DFT results

Crystal & System & Functional & Remark & Segregation energy from the ninth atomic layer to the sixth atomic layer (negative if favourable) [eV] \\
\hline
Br-covered Si(001)-2×1 & neutral Sn atom on Si's site, 2.36 nm² cell & RPBE//r2SCAN+rVV10 & r2SCAN+rVV10 missed its lab check & -0.01 \\